## Pt<sub>3</sub>NbS<sub>6</sub>Se<sub>2</sub> (space group P2/m), at 6 GPa
PBE+D3(BJ) results
longest distance from Pt to its first shell of neighbours: 2.545 Å
change in volume: -9.092 %

## IrPt<sub>3</sub>Si<sub>4</sub> (space group Cm), uniaxial strain ε = -1% along [001]
r²SCAN results
longest distance from Pt to its first shell of neighbours: 2.941 Å
mean transverse strain: 0.323 %

## Pt5Ni3Ge2Si6 (space group Pm), +1.2% uniaxial strain along [100]
PBE results
longest distance from Pt to its first shell of neighbours: 3.007 Å
mean transverse strain: -0.442 %

## NiPtGeSi (space group P2<sub>1</sub>/m), uniaxial strain ε = +1.5% along [010]
r²SCAN results
longest distance from Pt to its first shell of neighbours: 2.921 Å
mean transverse strain: -0.514 %

## Nb2Mo4IrPt (space group Pm), +0.8% uniaxial strain along [010]
LDA results
longest distance from Pt to its first shell of neighbours: 2.824 Å
mean transverse strain: -0.198 %

## Al<sub>8</sub>Cu<sub>3</sub>Pt (space group C222), (001) plane strained biaxially by -1.5%
PBEsol results
longest distance from Pt to its first shell of neighbours: 2.620 Å
strain normal to the (001) plane: 1.188 %

## Co2CuPtAl4 (space group P1), +1.6% uniaxial strain along [001]
r²SCAN results
longest distance from Pt to its first shell of neighbours: 3.041 Å
mean transverse strain: -0.467 %

## Pt<sub>3</sub>TiSi<sub>4</sub> (space group Pm), at 6 GPa
PBE results
longest distance from Pt to its first shell of neighbours: 3.009 Å
change in volume: -3.533 %

## Ni<sub>9</sub>PtFeMn (space group Amm2), (001) plane strained biaxially by -1.2%
PBEsol results
longest distance from Pt to its first shell of neighbours: 2.579 Å
strain normal to the (001) plane: 0.995 %

## PdPtSi<sub>2</sub> (space group P2<sub>1</sub>/m), uniaxial strain ε = +1.2% along [001]
PBEsol results
longest distance from Pt to its first shell of neighbours: 2.934 Å
mean transverse strain: -0.432 %

## Ni<sub>3</sub>PtGe<sub>4</sub> (space group Pm), (100) plane strained biaxially by -0.5%
PBE results
longest distance from Pt to its first shell of neighbours: 2.891 Å
strain normal to the (100) plane: 0.518 %

## PdPtIr<sub>2</sub>Si<sub>4</sub> (space group Pm), (001) plane strained biaxially by -3.6%
PBEsol results
longest distance from Pt to its first shell of neighbours: 3.012 Å
strain normal to the (001) plane: 3.443 %

## Fe2CoPt (space group Cmcm)
PBEsol results
longest distance from Pt to its first shell of neighbours: 2.932 Å

## NiPtMn<sub>2</sub> (space group Pmmm), (001) plane strained biaxially by +1%
LDA results
remark: doubtful
longest distance from Pt to its first shell of neighbours: 2.651 Å
strain normal to the (001) plane: -0.559 %

## ordered SnPtS<sub>3.5</sub>Se<sub>0.5</sub> (space group Cm), uniaxial strain ε = +1.5% along [100]
r²SCAN+D3(BJ) results
longest distance from Pt to its first shell of neighbours: 2.494 Å
mean transverse strain: -0.312 %

## Y3Pt2Ga9 (space group Immm)
PBE results
longest distance from Pt to its first shell of neighbours: 2.645 Å

## Pt5Pd3Si8 (space group Pm), +1% uniaxial strain along [001]
PBEsol results
longest distance from Pt to its first shell of neighbours: 2.927 Å
mean transverse strain: -0.351 %

## PtTiZr<sub>2</sub>Si<sub>4</sub> (space group Pm), (001) plane strained biaxially by +2%
r²SCAN results
longest distance from Pt to its first shell of neighbours: 2.667 Å

## ordered PtPdGe<sub>0.5</sub>Si<sub>1.5</sub> (space group Pm), uniaxial strain ε = -1.2% along [100]
r²SCAN results
longest distance from Pt to its first shell of neighbours: 3.012 Å
mean transverse strain: 0.407 %

## PtHfSe<sub>2</sub>Te<sub>2</sub> (space group P2/m), at 1.5 GPa
r²SCAN results
longest distance from Pt to its first shell of neighbours: 2.759 Å
change in volume: -5.880 %

## Ni<sub>6</sub>PtFe (space group Pmm2), (001) plane strained biaxially by -1%
PBE results
longest distance from Pt to its first shell of neighbours: 2.576 Å
strain normal to the (001) plane: 0.967 %

## ordered PtNiGe<sub>0.5</sub>Si<sub>1.5</sub> (space group Pm), (100) plane strained biaxially by +1%
PBE results
longest distance from Pt to its first shell of neighbours: 2.965 Å
strain normal to the (100) plane: -0.869 %

## Fe3PtNi8 (space group Pmmm), +3% biaxial strain in the (001) plane
PBEsol results
longest distance from Pt to its first shell of neighbours: 2.581 Å
strain normal to the (001) plane: -3.632 %

## Al<sub>3</sub>Pt<sub>5</sub> (space group Pbam)
PBEsol results
longest distance from Pt to its first shell of neighbours: 3.241 Å